Computed values

ZnInAl in Pm | DFT (r2SCAN) | wavelength of the reflectance dip 740 nm | reflectance R(λ_dip) 74 %
CaSc₂Pd₄Ga in R-3m | DFT (r2SCAN) | wavelength of the reflectance dip 400 nm | reflectance R(λ_dip) 35 %
ScRh₂Zn in P4/mmm | DFT (r2SCAN) | wavelength of the reflectance dip 400 nm | reflectance R(λ_dip) 39 %
NiIr₃Sb₈ in P2/m | DFT (r2SCAN) | wavelength of the reflectance dip 670 nm | reflectance R(λ_dip) 44 %
CaPt2InGe in P4/nmm | DFT (r2SCAN) | wavelength of the reflectance dip 690 nm | reflectance R(λ_dip) 62 %
Fe₅Co₂ in R-3m | DFT (r2SCAN) | wavelength of the reflectance dip 420 nm | reflectance R(λ_dip) 51 %
Ti₂TaPd in P4/mmm | DFT (r2SCAN) | wavelength of the reflectance dip 410 nm | reflectance R(λ_dip) 45 %
BaZrPt in P4/nmm | DFT (r2SCAN) | wavelength of the reflectance dip 520 nm | reflectance R(λ_dip) 36 %
Tl8Pb in I4/mmm | DFT (r2SCAN) | wavelength of the reflectance dip 560 nm | reflectance R(λ_dip) 72 %
TaPtCuZn in F-43m | DFT (r2SCAN) | wavelength of the reflectance dip 650 nm | reflectance R(λ_dip) 53 %
Y₂Ru₂Ga in Immm | DFT (r2SCAN) | wavelength of the reflectance dip 630 nm | reflectance R(λ_dip) 49 %
Sn₂Te₂Se in R-3m | r2SCAN+rVV10 | wavelength of the reflectance dip 520 nm | reflectance R(λ_dip) 34 %
Ca₂Mg₃Pt₂Ga in Cm | DFT (r2SCAN) | wavelength of the reflectance dip 410 nm | reflectance R(λ_dip) 46 %
Sr₂Pt₄CuSn₃ in P-4m2 | DFT (r2SCAN) | wavelength of the reflectance dip 560 nm | reflectance R(λ_dip) 49 %
BaZnAl₂ in R3m | DFT (r2SCAN) | wavelength of the reflectance dip 460 nm | reflectance R(λ_dip) 48 %
BaAg₂Al₃ in C2/m | DFT (r2SCAN) | wavelength of the reflectance dip 570 nm | reflectance R(λ_dip) 61 %
CaNiO3 in R-3c | r2SCAN+U | wavelength of the reflectance dip 630 nm | reflectance R(λ_dip) 35 %
MgAuGa in Pnma | DFT (r2SCAN) | wavelength of the reflectance dip 570 nm | reflectance R(λ_dip) 53 %
MnCoIrSn in F-43m | DFT (r2SCAN) | wavelength of the reflectance dip 410 nm | reflectance R(λ_dip) 45 %
Ca₆AgZn₅ in Cmmm | DFT (r2SCAN) | wavelength of the reflectance dip 610 nm | reflectance R(λ_dip) 46 %
ScMg₂Ag in F-43m | DFT (r2SCAN) | wavelength of the reflectance dip 480 nm | reflectance R(λ_dip) 42 %
Ni₅InAl₄ in P4/mmm | DFT (r2SCAN) | wavelength of the reflectance dip 630 nm | reflectance R(λ_dip) 33 %
Y₂NiRu in Fm-3m | DFT (r2SCAN) | wavelength of the reflectance dip 450 nm | reflectance R(λ_dip) 41 %
Sr2Rh4ZnAs3 in P-4m2 | DFT (r2SCAN) | wavelength of the reflectance dip 630 nm | reflectance R(λ_dip) 51 %